Computed values

When a free-standing (001) film of 8 cation layers cut from tetragonal (P42/nmc) Hf0.5Zr0.5O2 (indexed on a 3.6 × 3.6 × 5.2 Å cell, Hf and Zr in alternate planes, in-plane lattice relaxed, with areas as cut, bare) is calculated with r2SCAN+rVV10 (remark: not checked against measurements; the film left that phase as it relaxed, and what it became depends on the search), the spacing between cation layers 1 and 2 (counted from the surface, mean of both faces) is 2.458 Å, the spacing between cation layers 2 and 3 (counted from the surface, mean of both faces) is 2.730 Å, the spacing between cation layers 3 and 4 (counted from the surface, mean of both faces) is 2.439 Å and the spacing between cation layers 4 and 5 (counted from the surface, mean of both faces) is 2.720 Å.

We ran PBEsol on H at the coincidence interface of Al(111) with Al2-terminated α-Al2O3(0001) (one impurity atom per 0.83 nm², near-coincidence match of 3:1 surface cells, in-plane rotation 30°, misfit accommodated by straining Al2O3 2.8% and 2.8%) (remark: the same calculation in r2SCAN missed its lab check; an idealized interface, with no sites tried inside the Al2O3; the interface's composition is only metastable; the fracture surfaces are metastable; the conductor would break within itself first) and found that its Rice-Wang change in the work of separation per solute atom (negative if embrittling) (solute on the Al2O3 fracture surface) is -0.87 eV.

When off-center substitutional Cl at the Al site in AlCu [C2/m, #12] (4i Wyckoff site of Al, closest atom Cu at a distance of 2.43 Å, unit cell with β = 125°) is calculated with LAK + defect scattering theory (remark: not checked against measurements), the residual resistivity in the dilute limit (averaged over directions) is 24.0 μΩ cm per at.%.

When the second transition state in the aqueous cleavage of the Si-O bond of SiF3-OB(OH)3⁻ (a cluster model of borosilicate glass) by OH⁻ (3 further explicit waters, etchant at 1 mol/L, associative path; at this point: Si-O forms) is calculated with B3LYP-D4/C-PCM (remark: continuum solvation is poor at so high a charge), the Si-O distance (bond to the leaving group) is 1.676 Å, the magnitude of the imaginary frequency is 90 cm-1, the Si-O distance (forming bond) is 2.485 Å and the angle between the forming bond and the bond to the leaving group is 86 degrees.